Simulation summary

| Compound | Space group | Case | Method | Remark | Ionization potential (IP) [eV] | experimental value |
|---|---|---|---|---|---|---|
| hexagonal K3Sb (0001) surface | - | 16.0 Å thick film | LDA | - | 2.6 | K3Sb (phase not stated): ionisation energy = 2.6 eV (film, photoelectric threshold energy, photoemission threshold) |
| ordered Zr0.5Ti0.5O2 (001) surface | P2/c | 12.7 Å thick film | PBEsol | - | 6.1 | - |
| ordered In0.5Ga0.5S0.5Se0.5 | R3m | two-dimensional (2D) nanosheet, 3 ML | PBE0@PBE | doubtful | 6.4 | - |
| β-Si3N4 (0001) surface | - | 7.3 Å thick film | PBEsol | - | 5.8 | - |
| BeSnP2 (beryllium tin phosphide) | - | (110)-oriented slab, about 10 Å thick, orientation given in the ordered crystal's axes, with arsenic in place of the outermost phosphorus | r2SCAN | - | 5.1 | - |
| GaAlTeO6 (100) surface | P-421m | 6.9 Å thick film | PBE | - | 7.7 | - |
| ordered MgS0.5Se0.5 (11-20) surface | R3m | 8.3 Å thick film | r2SCAN | - | 6.5 | - |
| Sr2NiWO6 (strontium nickel tungsten oxide) | I4/m | (100) facet, 11.2 Å thick film | r²SCAN+rVV10 | not the ground state | 5.3 | - |
| HgTe (mercury telluride) | - | (110)-oriented slab, thickness ~12 Å, S replacing the outermost Te atoms | PBEsol | - | 5.2 | - |
| 4H-SnSe2 | P63mc | two-dimensional (2D) nanosheet, 2 ML | RPBE+D3 | - | 5.9 | - |
| CrCl3 (chromium chloride) | - | two-dimensional (2D) nanosheet | HSE06 | - | 8.2 | - |
| zinc-blende GaAs | F-43m | (110) surface, 6.1 Å film | PBE | - | 5.0 | ionisation energy = 5.5 eV (zinc blende, single crystal, (110) face, cleaved in UHV) |
| Al2GaPAs2 (100) surface | Imm2 | 4.0 Å thick film | PBE | - | 5.5 | - |
| Hf3SeS5 | - | two-dimensional (2D) nanosheet | PBEsol | - | 6.1 | - |
| AlN (aluminum nitride) | - | (10-10) facet, 13.5 Å thick film | PBE | - | 5.6 | AlN (P63mc): ionisation energy = 9.5 eV (air-exposed epitaxial film, unchanged after sputter and anneal, synchrotron ARUPS) |
| CdTe (cadmium telluride) | - | (110)-oriented slab, thickness ~14 Å, S replacing the outermost Te atoms | HSE06@PBE | - | 5.8 | - |